With DFT-HSE06, we obtain for trigonal ordered CdSe<sub>0.75</sub>Te<sub>0.25</sub> (space group P3m1, trigonal) (+3% strain along the [0001] axis, no transverse cell relaxation) a calculated smallest direct gap of 0.810 eV. Calculations on NaCl (space group Fm-3m) (on the lattice of NaBr) with GW (G0W0 from LDA) yield a calculated smallest direct gap of 7.477 eV. As measured, unstrained NaCl (NaCl structure, Fm-3m) has a band gap of 8.6 eV. With HSE06@PBE, we obtain for rhombohedral ordered In<sub>0.5</sub>Al<sub>1.5</sub>O<sub>3</sub> (space group R32, rhombohedral) (+2% isotropic strain within the (0001) plane) a calculated smallest direct gap of 5.238 eV. Calculations on brookite TiO2 (space group Pbca) with DFT (LDA) yield a calculated smallest direct gap of 2.206 eV. As measured, TiO2 (Pbca) has a band gap of 3.2 eV (brookite, approximate). Calculations on Na3YBr6 (space group Fm-3m) (at 6 GPa) with PBE0@PBE yield a calculated smallest direct gap of 4.942 eV. Calculations on monoclinic SnGe<sub>7</sub>SSe<sub>7</sub> (space group Pm, monoclinic) with DFT-r2SCAN yield a calculated smallest direct gap of 1.026 eV. Calculations on triclinic Sc<sub>3</sub>LuLa<sub>4</sub>O<sub>12</sub> (space group P-1, triclinic) (under +4.5% shear between [010] and [100]) with PBE0 yield a calculated smallest direct gap of 6.611 eV. With DFT-PBE, we obtain for monoclinic ordered Zr<sub>0.25</sub>Ti<sub>0.75</sub>O<sub>2</sub> (space group Cm, monoclinic) ((100)-plane biaxial strain: -3%, cell clamped out of plane) a calculated smallest direct gap of 3.061 eV. Calculations on WMoS4 (space group P-6m2) with WC yield a calculated smallest direct gap of 1.549 eV. Experimentally, Mo0.5W0.5S2 (alloy, P63/mmc) has a smallest direct gap of 1.86 eV (300 K, A exciton transition energy, exciton binding not added). With DFT-PBEsol, we obtain for trigonal Al<sub>2</sub>GaAs<sub>3</sub> (space group P3m1, trigonal) a calculated smallest direct gap of 1.053 eV. Calculations on rhombohedral GaIn<sub>2</sub>ScO<sub>6</sub> (space group R3, rhombohedral) with DFT-PBEsol yield a calculated smallest direct gap of 2.732 eV. With HSE06@PBE, we obtain for trigonal Ba<sub>2</sub>OTe (space group P3m1, trigonal) a calculated smallest direct gap of 1.962 eV. As measured, Ba2OTe (P4/nmm) has an optical gap of 3.0 eV (approximate value). With DFT-HSE06, we obtain for HfNF (space group F-43m) a calculated smallest direct gap of 5.596 eV. Calculations on tetragonal Al<sub>3</sub>PAs<sub>2</sub> (space group I-4m2, tetragonal) (-1.5% uniaxial deformation along [100]) with GW (G0W0 from PBE) yield a calculated smallest direct gap of 2.435 eV. Calculations on orthorhombic Ta<sub>2</sub>LiAgO<sub>6</sub> (space group Cmmm, orthorhombic) (at p = 6 GPa) with RPBE yield a calculated smallest direct gap of 1.514 eV. Calculations on trigonal ScGe<sub>2</sub>SbTe<sub>5</sub> (space group P3m1, trigonal) with rSCAN yield a calculated smallest direct gap of 0.355 eV.